Simulation summary

[GAM] Au2Ga2S3Se (space group C2): bulk modulus K = 23 GPa